DFT results

According to r²SCAN, (NO₂)₂Zr₄(NO₃)(PO₄)₂(OH)F₁₀ (#1) has a calculated band gap Eg of 2.51 eV. At the r²SCAN+U level, Mn₂ThO₆ (#162) shows a formation enthalpy of -2.68 eV/atom. According to r²SCAN, LiBa₂BrO₆ (#225) has a volume per atom of 13.1 Å^3/atom. According to LDA+U, by the generalised Bloch theorem, LiCu2O2 (Pnma) has a spin-spiral energy gain over the lowest collinear state from the generalized Bloch theorem of 2.0 meV per magnetic atom. According to r²SCAN, Ba₆Hf₃TaMoTcO₁₈ (#99) has a largest atomic magnetic moment of 1.47 μB and a μ_0M_s of 0.00 T. According to PBEsol+DMFT at 600 K with a fixed double counting, paramagnetic, V₅FeNi₂ (#115) (double counting: fixed, bands: pbesol, kelvin: 600) has a DMFT bandgap Eg in the PM phase of 0.0 eV, a DMFT mass enhancement 1/Z of 1.45, a γ_DMFT per f.u. of 47.6 mJ/(mol K²), a largest dynamically screened local magnetic moment along a single axis in the paramagnetic phase (DMFT) of 0.56 μB and a largest instantaneous local magnetic moment along one axis from DMFT of 1.92 μB. According to r²SCAN+U, TiTaO₄ (#113) has a bulk modulus K of 226 GPa. According to r²SCAN+rVV10, Cu₃SnO₄ (#2) has a formation enthalpy of -1.05 eV/atom. At the r²SCAN+rVV10 level, TiMnAuP (#129) (remark: the magnetic order is undecided) shows a net spin moment of 0.15 μB per atom. At the r²SCAN level, CaFe₄N₄ (#87) shows a ρ_calc of 5.28 g/cm3 and a crystal binding energy relative to isolated atoms of 4.81 eV/atom. According to r²SCAN+DMFT at 600 K with a fixed double counting, paramagnetic, Co₄RhPt₃ (#25) has a DMFT bandgap Eg in the PM phase of 0.0 eV, a largest instantaneous local magnetic moment along one axis from DMFT of 1.71 μB and a largest dynamically screened local magnetic moment along a single axis in the paramagnetic phase (DMFT) of 1.06 μB. At the r²SCAN+rVV10 level, ZrWSe4 (P3) shows a ρ_calc of 6.80 g/cm3, an E_hull (compound itself excluded from the hull) of 50 meV/atom, a crystal binding energy relative to isolated atoms of 5.24 eV/atom and a density of states at the Fermi level of 0.19 per eV per atom. At the r²SCAN level, the (101) surface of FeSi₂ (#62) (spin polarization neglected) shows a surface energy of 1.98 J m-2. At the r²SCAN level, CuMgCdInSe₄ (#82) shows an electronic dielectric permittivity εel (r2SCAN meta-GGA) of 7.13. At the r²SCAN+DMFT on the frontier bands at 600 K, paramagnetic level, K₃BaNb₄O₁₂ (#229) (bands: r2scan, kelvin: 600) shows an Eg from paramagnetic frontier-band DMFT of 0.0 eV, a mass enhancement from frontier-band DMFT of 1.1, an electronic specific heat coefficient per formula unit (frontier-band DMFT) of 7.1 mJ/(mol K²) and a persistent local magnetic moment along one axis in the paramagnetic state (frontier-band DMFT) of 0.1 μB. At the HSE level, Rb4NaGeO3(NH)(NH2) (P-1) shows a calculated band gap Eg of 3.11 eV. At the r²SCAN level, the (211) surface of Heusler Fe₂VSi shows a work function φ of 4.12 eV. According to r²SCAN, Co2CrSi (Fm-3m) has a volume per atom of 10.9 Å^3/atom. At the r²SCAN level, Ta3AgSi (P4/nmm) shows a net spin moment of 0.00 μB per atom. According to r²SCAN+rVV10, V3Se5 (C2/m) has a formation enthalpy of -0.96 eV/atom. At the r²SCAN+rVV10 level, YRu₃P₄ (#14) (spin polarization neglected) shows a formation enthalpy of -0.91 eV/atom. According to r²SCAN, MnFe₃N₄ (#121) has a formation enthalpy of -0.21 eV/atom. At the r²SCAN, by a search for non-collinear orders level, NaFeCuAsTe (P3m1) shows a net magnetisation with non-collinear spins allowed of 0.00 μB per formula unit. According to r²SCAN+rVV10, Sc₂Ge₂TeF₁₃ (#2) has a formation enthalpy of -3.17 eV/atom.